trinickel aluminide in Pm-3m, L12, pulled along [100], free to relax laterally and in shear; PBEsol; distance between the Ni-Ni neighbours that the load stretches most (at 0% tensile strain) 2.490 Å; distance between the Ni-Ni neighbours that the load stretches most (at 1% tensile strain) 2.498 Å; distance between the Ni-Ni neighbours that the load stretches most (at 2.5% tensile strain) 2.510 Å; distance between the Ni-Ni neighbours that the load stretches most (at 5% tensile strain) 2.533 Å; distance between the Ni-Ni neighbours that the load stretches most (at 7.5% tensile strain) 2.557 Å; distance between the Ni-Ni neighbours that the load stretches most (at 10% tensile strain) 2.582 Å